First-principles data

Q: What does HSE06//r2SCAN+rVV10 give for the reaction 1/2 F2(g) → F(surface) on F-adsorbed GaAs(110) (θ = 4.4 F/nm², initially adsorbate-free surface) (A = 1.35 nm² per surface cell) (remark: r2SCAN+rVV10 missed its lab check on metals; a rebuilt layer, which a real surface needn't reach)?
A: The mean reaction energy (from zero up to this coverage) is -3.36 eV and the mean reaction energy (from 3.0 per nm² up to this coverage) is -3.11 eV.

Task: estimate the HSE06//r2SCAN+rVV10 result for the reaction HF(g) → HF(surface, split or whole) on rearranged form of fluorinated monoclinic HfO2(-111), with F, after adsorbing 4.6 HF per nm² (1.31 nm² cell) (remark: not checked against measurements; a rebuilt layer, which a real surface needn't reach).
Answer: mean reaction energy (from zero up to this coverage) -1.12 eV and mean reaction energy (from 3.1 per nm² up to this coverage) -0.96 eV

Task: estimate the HSE06//r2SCAN+rVV10 result for the reaction O(surface) + 2 HF(g) → 2 F(surface) + H2O(g) on initially pristine α-Al2O3(1-102) after substitution of 2 F for each of 0.8 O atoms per nm² (A = 1.22 nm² per surface cell) (remark: not checked against measurements).
Answer: mean reaction energy (from zero up to this coverage) -1.95 eV

Q: What does RPBE//r2SCAN+rVV10 give for the reaction NH2(surface) + 1/2 Br2(g) → Br(surface) + 1/2 N2(g) + H2(g) on β-Si3N4(10-10) with 4.5 NH2 and 4.5 NH per nm², after Br-for-NH2 exchange at 3.0 per nm² (A = 1.32 nm² per surface cell) (remark: not checked against measurements)?
A: The mean reaction energy (from zero up to this coverage) is 0.26 eV.

Q: What does HSE06//r2SCAN+rVV10 give for the reaction 1/2 H2(g) → H(surface) on initially unpassivated 4H-SiC(11-20) with 11.2 nm⁻² adsorbed H (A = 1.07 nm² per surface cell) (remark: r2SCAN+rVV10 missed its lab check on metals)?
A: The mean reaction energy (from zero up to this coverage) is -1.30 eV and the mean reaction energy (from 7.5 per nm² up to this coverage) is -1.31 eV.

Q: What does r2SCAN+rVV10 give for the reaction 1/2 Cl2(g) → Cl(surface) on Cl/O/W(110) (3.5 Cl nm⁻² adsorbed after ½ ML O in threefold hollows with 2×1 order) (A = 1.13 nm² per surface cell) (remark: this method missed its lab check)?
A: The mean reaction energy (from zero up to this coverage) is -2.65 eV.

Q: What does rev-vdW-DF2//r2SCAN+rVV10 give for the reaction OH(surface) + HBr(g) → Br(surface) + H2O(g) on OH-covered bixbyite-type Y2O3(111) with 3.1 nm⁻² bridge-bonded OH, after one-for-one Br-for-OH exchange of 0.5 OH nm⁻² (A = 1.94 nm² per surface cell) (remark: not checked against measurements)?
A: The mean reaction energy (from zero up to this coverage) is -1.10 eV.

Q: What does RPBE//r2SCAN+rVV10 give for the reaction NH2(surface) + HCl(g) → Cl(surface) + NH3(g) on GaN(0001), with NH2 on three in four of the top Ga atoms and NH3 on the rest, after replacing 2.9 NH2 per nm² by Cl (1.05 nm² cell) (remark: not checked against measurements; the polar slab has an unscreened field)?
A: The mean reaction energy (from zero up to this coverage) is -1.08 eV and the mean reaction energy (from 1.0 per nm² up to this coverage) is -0.99 eV.

Q: What does RPBE//r2SCAN+rVV10 give for the reaction Cl(g) → Cl(surface) on initially clean Ru(10-10) after adsorption of 6.5 Cl atoms per nm² (A = 0.92 nm² per surface cell) (remark: r2SCAN+rVV10 missed its lab check; r2SCAN+rVV10's magnetism here may be an artefact)?
A: The mean reaction energy (from zero up to this coverage) is -3.23 eV.

Task: estimate the rev-vdW-DF2//r2SCAN+rVV10 result for the reaction HCl(g) → Cl(surface) + 1/2 H2(g) on initially bare Ir(100), after adsorbing 20.4 Cl per nm² (1.18 nm² cell) (remark: r2SCAN+rVV10 missed its lab check; a rebuilt layer, which a real surface needn't reach; r2SCAN+rVV10's magnetism here may be an artefact).
Answer: mean reaction energy (from zero up to this coverage) -0.20 eV

Task: estimate the rev-vdW-DF2//r2SCAN+rVV10 result for the reaction Br(g) → Br(surface) on initially clean Nb(110) after adsorption of 4.3 Br atoms per nm² (A = 0.92 nm² per surface cell) (remark: r2SCAN+rVV10 missed its lab check).
Answer: mean reaction energy (from zero up to this coverage) -4.40 eV

Q: What does rev-vdW-DF2//r2SCAN+rVV10 give for the reaction H2O(g) → O(surface) + H2(g) on initially clean Pd(111) after adsorption of 7.6 O atoms per nm² (A = 0.79 nm² per surface cell) (remark: r2SCAN+rVV10 missed its lab check; a rebuilt layer, which a real surface needn't reach; its electronic state is in doubt; r2SCAN+rVV10's magnetism here may be an artefact)?
A: The mean reaction energy (from zero up to this coverage) is 1.36 eV.